Simulation summary

| Compound | Symmetry | Theory | Result |
|---|---|---|---|
| LaAu₃Zn₉ | C2/m, No. 12 | r²SCAN | reflectance (450 nm) 61 %; reflectance (550 nm) 65 %; reflectance (633 nm) 69 %; reflectance (650 nm) 70 % |
| VIrGe | F4̄3m, No. 216 | r²SCAN shifted to the HSE06 gap | refractive index at long wavelengths 4.64; electronic permittivity 21.5; refractive index at 589 nm 6.89; onset of direct absorption at 1 per μm 1.89 eV; calculated onset above band gap 0.63 eV; onset of direct absorption at 10 per μm 1.90 eV |
| CrNiRuRh | Pmmm, No. 47 | r²SCAN | magnetisation 0.044 T; spin polarisation at Fermi level -42 % |
| Ba₂Sr₄As₃O₂ | I4/mmm, No. 139 | r²SCAN+rVV10 | states at the Fermi level 0.48 per eV per atom |
| TlEuS₂ | R3̄m, No. 166 | r²SCAN+rVV10 | wavelength (dip in reflectance) 700 nm; reflectance (dip in reflectance) 9 % |
| RaSbO₂Cl | Cmcm, No. 63 | r²SCAN | distance to the next valence band 1.18 eV |
| Au₂PdAl | Cmcm, No. 63 | r²SCAN | states at Fermi level with spin-orbit coupling 0.31 per eV per atom |
| Li4VF7 | F-43m | HSE06 | calculated band gap 3.73 eV |
| K₄PoSe | P4/mmm, No. 123 | r²SCAN+rVV10 | electrons per atom (filled shells, K 3p) 6.0; band centre from the valence band top (filled shells, K 3p) -13.62 eV; electrons per atom (filled shells, Po 6p) 5.3; band centre from the valence band top (filled shells, Po 6p) -0.34 eV; electrons per atom (filled shells, Se 4p) 5.4; band centre from the valence band top (filled shells, Se 4p) -0.53 eV |
| CaMg₅Pd₆ | P2/m, No. 10 | r²SCAN | interband ε2 (0.5 eV) 93; interband ε2 (0.75 eV) 38; interband ε2 (1 eV) 18; interband ε2 (1.25 eV) 11; interband ε2 (1.5 eV) 7.7; interband ε2 (2 eV) 9.9 |
| platinic oxide | R3̄m, No. 166 | r²SCAN+rVV10 | mean Bader basin volume (Pt) 13.2 Å³; mean Bader basin volume (O) 10.8 Å³ |
| Sr₂RhSbO₆ | P2₁/c, No. 14 | r²SCAN | elastic constant (C11) 255 GPa; elastic constant (C12) 134 GPa; elastic constant (C13) 127 GPa; elastic constant (C22) 250 GPa; elastic constant (C23) 91.9 GPa; elastic constant (C33) 287 GPa |
| La₆ScZn₂ | C2/m, No. 12 | r²SCAN | electrons per atom (filled shells, La 5d) 2.5; band centre from the Fermi level (filled shells, La 5d) -1.04 eV; electrons per atom (filled shells, La 4f) 0.1; band centre from the Fermi level (filled shells, La 4f) -0.69 eV; electrons per atom (filled shells, Sc 3d) 1.7; band centre from the Fermi level (filled shells, Sc 3d) -1.02 eV |
| Bi₂MnF₁₁ | C2/c, No. 15 | r²SCAN+U | sizes of spin moments (with spin-orbit coupling, Mn) 2.43 μB; net spin moment (with spin-orbit coupling) 3.01 μB per formula unit |
| LaYPd6 | P4/mmm | r²SCAN | electrons per atom (filled shells, La 5d) 2.2; band centre from the Fermi level (filled shells, La 5d) -2.93 eV; electrons per atom (filled shells, La 4f) 0.3; band centre from the Fermi level (filled shells, La 4f) -2.41 eV; electrons per atom (filled shells, Y 4d) 1.9; band centre from the Fermi level (filled shells, Y 4d) -2.82 eV |
| KTlSO₄ | P2₁/m, No. 11 | r²SCAN | distance to the next valence band 0.00 eV |
| Sr₈PdBi₅ | I4̄, No. 82 | r²SCAN+rVV10 | nearest neighbours (Sr–Pd) 3.22 Å; nearest neighbours (Sr–Bi) 3.33 Å |
| MgZrIn₂ | I4/mmm, No. 139 | r²SCAN | colour CIELAB (L*) 77; colour CIELAB (a*) 1; colour CIELAB (b*) 2; colour CIELAB (C*) 2 |
| YCo₃Ga₂ | P6/mmm, No. 191 | r²SCAN | bulk modulus 131 GPa |
| YSb₃Se₆ | P2₁/m, No. 11 | HSE06 | calculated least direct gap 1.07 eV; calculated band gap with spin-orbit coupling 0.95 eV; calculated least direct gap with spin-orbit coupling 1.01 eV |
| YMgInTe3 | Cmcm | r²SCAN+rVV10 | distance to the next valence band 0.23 eV |
| Sc₂Mo₃Si₄ | Pnma, No. 62 | r²SCAN | mean Bader basin volume (Sc) 10.7 Å³; mean Bader basin volume (Mo) 16.4 Å³; mean Bader basin volume (Si) 17.4 Å³ |
| CuAu₄ZnAl₂ | R3̄m, No. 166 | r²SCAN | plasma frequency 8.77 eV; rms Fermi velocity 14.6 ×10⁵ m/s; resistivity times mean free path 9.47 ×10⁻¹⁶ Ω m²; lowest plasma frequency 8.68 eV; highest plasma frequency 8.82 eV; resistivity times mean free path along best axis 9.28 ×10⁻¹⁶ Ω m² |
| La₂Ru₂GaSn | Cm, No. 8 | r²SCAN | elastic constant (C11) 101 GPa; elastic constant (C12) 57.4 GPa; elastic constant (C13) 49.0 GPa; elastic constant (C22) 131 GPa; elastic constant (C23) 45.6 GPa; elastic constant (C33) 131 GPa |
| Na₃CuO₂ | Ibam, No. 72 | r²SCAN | electron effective mass 0.79 m_e |
| niobium(II) sulfide | I4₁md, No. 109 | r²SCAN | wavelength (dip in reflectance) 670 nm; reflectance (dip in reflectance) 43 % |
| Ba₃Al₂S₆ | C2/c, No. 15 | HSE06 | calculated least direct gap 4.05 eV; calculated band gap with spin-orbit coupling 4.02 eV |
| Na₂AcNpO₆ | P2₁/c, No. 14 | r²SCAN | volume 15.1 Å³/atom |
| ordered Mg₀.₂Zn₀.₈Pt₃ | P4/mmm, No. 123 | r²SCAN | volume 14.8 Å³/atom |
| Rh(Se₂O₅)(SeO₄) | Cc, No. 9 | r²SCAN | gap slope with pressure 5.8 meV/GPa; calculated gap slope with log volume -0.30 eV; calculated least direct gap slope with log volume -0.13 eV; log moment slope with log volume 0.08; hydrostatic bulk modulus 52.2 GPa |
| KBeGaCl₄ | P2₁/m, No. 11 | HSE06 | calculated band gap 5.16 eV |
| Ba₆AuSe₂I₃ | C2/m, No. 12 | r²SCAN+rVV10 | field gradient Vzz (Se) 2.05 ×10²¹ V/m²; field gradient's asymmetry (Se) 0.03 |